Calculated properties

Crystal & Space group & System & Functional & DOS(E$_F$) [per eV per atom] \\
\hline
Li$_3$V$_7$Pd$_2$ & P4/mmm & - & r²SCAN & 0.88 \\
LiNi$_4$O$_5$ & C2/m & - & r²SCAN & 0.482 \\
TaSe$_3$ & P2$_1$/m & no spin & optB86b-vdW & 0.26 \\
Nb$_2$ON$_2$F & P-1 & - & r²SCAN & 0.293 \\
HfB$_{12}$ & Fm-3m & - & r²SCAN & 0.095 \\
LiAlSi$_7$As$_2$ & P-3m1 & - & r²SCAN & 0.145 \\
ZrTa$_2$S$_6$ & C2/m & - & r²SCAN+rVV10 & 0.45 \\
Y$_2$Hg$_9$Ge$_4$F$_{24}$ & P-1 & - & r²SCAN+D4 & 0.054 \\